DFT results

trigonal Hg₆S₃Se₂Te (#156)
functional: GGA-PBEsol
second-order elastic constant C44: 11.56 GPa
isotropic Poisson ratio (VRH): 0.378
aggregate compressional wave velocity VP: 3.003 km/s
transverse elastic wave velocity in the polycrystal: 1.330 km/s
ΘD (elastic): 147.3 K

MgTiCuZn (F-43m)
functional: GGA-PBEsol
second-order elastic constant C44: 89.04 GPa
isotropic Poisson ratio (VRH): 0.269
aggregate compressional wave velocity VP: 5.629 km/s
transverse elastic wave velocity in the polycrystal: 3.166 km/s
ΘD (elastic): 426.9 K

tetragonal TaTi₂Ru₃ (#123)
functional: PET-OMAD-S (machine-learned potential)
second-order elastic constant C44: 89.87 GPa
isotropic Poisson ratio (VRH): 0.320
aggregate compressional wave velocity VP: 5.546 km/s
transverse elastic wave velocity in the polycrystal: 2.852 km/s
ΘD (elastic): 389.2 K

rhombohedral Cs₂H₆GeO₆ (#148)
functional: SevenNet-l3i5 (machine-learned potential)
remark: doubtful: it relaxed to a cell whose proportions differ from the given one's by over 8%
second-order elastic constant C44: 3.97 GPa
isotropic Poisson ratio (VRH): 0.341
aggregate compressional wave velocity VP: 2.438 km/s
transverse elastic wave velocity in the polycrystal: 1.198 km/s
ΘD (elastic): 169.2 K

tetragonal ScAu₂Sb (#123)
functional: PET-OMAD-S (machine-learned potential)
second-order elastic constant C44: 31.63 GPa
isotropic Poisson ratio (VRH): 0.388
aggregate compressional wave velocity VP: 3.480 km/s
transverse elastic wave velocity in the polycrystal: 1.488 km/s
ΘD (elastic): 187.2 K

tetragonal Ba₂HfS₂Se₂ (#139)
functional: PET-OMat-S (machine-learned potential)
second-order elastic constant C44: 18.06 GPa
isotropic Poisson ratio (VRH): 0.279
aggregate compressional wave velocity VP: 4.015 km/s
transverse elastic wave velocity in the polycrystal: 2.222 km/s
ΘD (elastic): 239.2 K

Ti3Mo3PdAl (R3)
functional: EAM (force field)
second-order elastic constant C44: 83.13 GPa
isotropic Poisson ratio (VRH): 0.331
aggregate compressional wave velocity VP: 5.946 km/s
transverse elastic wave velocity in the polycrystal: 2.989 km/s
ΘD (elastic): 388.2 K

SrLaAu2P2 (P-3m1)
functional: PET-MAD-S 1.6 (machine-learned potential)
second-order elastic constant C44: 35.17 GPa
isotropic Poisson ratio (VRH): 0.294
aggregate compressional wave velocity VP: 3.670 km/s
transverse elastic wave velocity in the polycrystal: 1.983 km/s
ΘD (elastic): 232.0 K

tetragonal CdBe₄SSe₄ (#119)
functional: PET-OMat-S (machine-learned potential)
second-order elastic constant C44: 45.59 GPa
isotropic Poisson ratio (VRH): 0.258
aggregate compressional wave velocity VP: 5.279 km/s
transverse elastic wave velocity in the polycrystal: 3.016 km/s
ΘD (elastic): 375.1 K

hexagonal Ti₃CuN (#194)
functional: PET-OMat-S (machine-learned potential)
second-order elastic constant C44: 22.37 GPa
isotropic Poisson ratio (VRH): 0.351
aggregate compressional wave velocity VP: 6.233 km/s
transverse elastic wave velocity in the polycrystal: 2.984 km/s
ΘD (elastic): 419.6 K

tetragonal ScRu₂P₂ (#139)
functional: MACE-MPA-0 (machine-learned potential)
second-order elastic constant C44: 34.27 GPa
isotropic Poisson ratio (VRH): 0.339
aggregate compressional wave velocity VP: 6.016 km/s
transverse elastic wave velocity in the polycrystal: 2.967 km/s
ΘD (elastic): 402.6 K

tetragonal Mg₂LaInSi (#107)
functional: PET-OMat-S (machine-learned potential)
second-order elastic constant C44: 38.35 GPa
isotropic Poisson ratio (VRH): 0.254
aggregate compressional wave velocity VP: 4.663 km/s
transverse elastic wave velocity in the polycrystal: 2.677 km/s
ΘD (elastic): 306.3 K